Zr$_3$Ge [I$\bar{4}$]; DFT-PBEsol; electronic density of states near the Fermi level (within about 0.4 eV): 0.973 states/eV per atom
ZnNbF$_6$ [R$\bar{3}$], neutral niobium-site vacancy (V$_\text{Nb}$), 32-atom cell; SOGGA; electronic density of states near the Fermi level (within about 0.4 eV): 0.780 states/eV per atom
Fe2GaAl [P4/mmm]; DFT-r2SCAN; electronic density of states near the Fermi level (within about 0.4 eV): 0.864 states/eV per atom; degree of spin polarisation around E$_F$: -47.93 %; largest atomic spin magnetic moment: 1.906 μ_B
Ti$_3$Rh$_6$FeCo$_2$ [C2/m]; BLYP (remark: not the ground state); electronic density of states near the Fermi level (within about 0.4 eV): 1.041 states/eV per atom; degree of spin polarisation around E$_F$: -8.60 %; largest atomic spin magnetic moment: 2.359 μ_B
TiV$_3$ [Fm$\bar{3}$m]; MGGAC; electronic density of states near the Fermi level (within about 0.4 eV): 1.703 states/eV per atom
Ru$_2$ZnO$_6$ [P4$_2$/mnm]; DFT (LDA) (remark: doubtful: the average over energy may be far from the value at the Fermi level itself, and can even change the other way); electronic density of states near the Fermi level (within about 0.4 eV): 0.570 states/eV per atom
NpSbTe [P4/nmm], neutral tellurium on the antimony site (Te$_\text{Sb}$), 24-atom cell; DFT-PBEsol; electronic density of states near the Fermi level (within about 0.4 eV): 2.295 states/eV per atom; degree of spin polarisation around E$_F$: 90.14 %; net magnetic moment of the simulation cell (spin only): 30.03 μ_B; largest atomic spin magnetic moment: 3.634 μ_B
A15 Mo3Ge [Pm-3n], Nb substituting for Ge, 25% Nb; DFT-r2SCAN; electronic density of states near the Fermi level (within about 0.4 eV): 0.542 states/eV per atom
NbMoSn4 [I4/mcm], Bi substituting for Sn, 1 in 16; rev-vdW-DF2; electronic density of states near the Fermi level (within about 0.4 eV): 0.589 states/eV per atom
Ta$_4$Nb$_4$CN$_3$ [P3m1], tungsten substituting for tantalum (W$_\text{Ta}$) (site 2 of 4), 1 in 16; r²SCAN+SOC; electronic density of states near the Fermi level (within about 0.4 eV): 0.400 states/eV per atom
Y$_4$PtSe$_2$S [P2/m], lanthanum substituting for yttrium (La$_\text{Y}$) (next to 2 Pt, 1 S and 3 Se), 1 in 16; DFT-HSE06; electronic density of states near the Fermi level (within about 0.4 eV): 0.429 states/eV per atom
Ga$_4$NP$_2$Sb [P3m1], neutral gallium-site vacancy (V$_\text{Ga}$) (next to 3 P), 32-atom cell; DFT (LDA); electronic density of states near the Fermi level (within about 0.4 eV): 0.149 states/eV per atom